When Ba2YHfO6 [Fm-3m] is calculated with DFT (r2SCAN), the magnetisation is 0.073 T and the spin polarisation at Fermi level is -99 %.
When Eu2PtSi3 [P6/mmm] is calculated with DFT (r2SCAN), the magnetisation is 0.63 T and the spin polarisation at Fermi level is 60 %.
When Rb2NaUCl8 [P2/m] is calculated with r2SCAN+U, the magnetisation is 0.026 T.
When Mn3Fe2O8 [C2/m] is calculated with r2SCAN+U, the magnetisation is 0.086 T.
We ran DFT (r2SCAN) on VIr4Ga3 [I4/mmm] and found that its magnetisation is 0.016 T and its spin polarisation at Fermi level is 40 %.
When Ti2Fe3Al [P6_3/mmc] is calculated with DFT (r2SCAN), the magnetisation is 0.51 T and the spin polarisation at Fermi level is 24 %.
When AgPt(PO4)2 [P-1] is calculated with DFT (r2SCAN), the magnetisation is 0.074 T and the spin polarisation at Fermi level is -94 %.
When Ta6V5Ru [Immm] is calculated with DFT (r2SCAN), the magnetisation is 0.017 T and the spin polarisation at Fermi level is -10 %.
We ran r2SCAN+rVV10 on Ti2VTe4 [C2/m] and found that its magnetisation is 0.068 T and its spin polarisation at Fermi level is -89 %.
We ran r2SCAN+U+rVV10 on Tutton salt Tl2Mn(SO4)2·6H2O and found that its magnetisation is 0.17 T.
We ran r2SCAN+U on LiSr4Mo3O12 [Im-3m] and found that its magnetisation is 0.14 T.
We ran r2SCAN+rVV10 on RbMnZrSe3 [Cmcm] and found that its magnetisation is 0.30 T and its spin polarisation at Fermi level is -100 %.